Crystal & System & Method & Result \\
\hline
product-side complex on the gas-phase ligand-exchange pathway from In(CH$_3$)$_3$ + SiH$_2$I$_2$ to In(CH$_3$)$_2$I + SiH$_2$ICH$_3$ & S = 0 & ωB97X-D3(BJ) & distance between the In and C atoms whose bond is broken in the reaction 4.10 angstrom; In-C MBO (bond broken on reaction) 0.00; distance between the Si and I atoms whose bond is broken in the reaction 3.95 angstrom; Si-I MBO (bond broken on reaction) 0.03; In–I separation for the bond created by the reaction 2.69 angstrom; Mayer bond order of the new In–I bond made by the reaction 0.88 \\
gas-phase ligand exchange InCp + AlH3 → InH + AlH2Cp & - & ωB97X-D3(BJ) & distance between the In and C atoms of the reacting bond in the first reactant 2.59 angstrom; In–C Mayer bond order in the first reactant (reacting bond) 1.35; q$_{Hirshfeld}$(In) in the first reactant 0.23 e; length of the reacting Al–H bond in the second reactant 1.59 angstrom; Mayer bond order of the reacting Al-H bond in the second reactant 0.95; Al Hirshfeld charge (reactant 2) 0.49 e \\